Simulation summary

rock-salt MgO, -0.75% uniaxial strain along [110] by HSE06 => calculated band gap 6.2 eV; vs experiment: unstrained MgO (Fm-3m): band gap = 7.83 eV
Se5TiW (I4mm) by PBEsol => volume per atom 37 Å³ per atom